Computed values

HSE06 hybrid DFT predicts that beta-CuI [P-3m1, No. 164] has a theoretical band gap of 2.95 eV. When CuI (F-43m) is measured, the band gap is 2.95 eV (298 K).
HSE06 hybrid DFT gives Ge2BrCl7 [R3m] a theoretical band gap of 4.21 eV.